formula & space group & case & method & electron affinity χ [eV] \\
\hline
monoclinic Zn$_{3}$STe$_{2}$ & Cm, No. 8 & (010) facet, 12.6 Å thick layer & PBE & 3.80 \\